Simulation summary

With PBEsol, we obtain for the (100) PdCo2Ge2 surface (P4/mbm, #127) (thickness t = 10.2 Å) a density of states within about 0.2 eV of the Fermi energy of 0.726 states/eV per atom, a spin polarisation near the Fermi level of -12.22 % and a maximum local spin moment of 1.008 μ_B. Calculations on the (100) surface of LaIrAuGa2 (P4/nmm) (6.4 Å film) with PBEsol yield a density of states within about 0.2 eV of the Fermi energy of 0.585 states/eV per atom. Calculations on the (101) Pt4Au surface (I4/m, #87) (thickness t = 10.0 Å) with HISS yield a density of states within about 0.2 eV of the Fermi energy of 0.656 states/eV per atom. Calculations on a film with its surfaces parallel to the (110) planes of V2Mo (~11 Å thick, outermost V replaced by Nb) with HSE12s yield a density of states within about 0.2 eV of the Fermi energy of 0.660 states/eV per atom.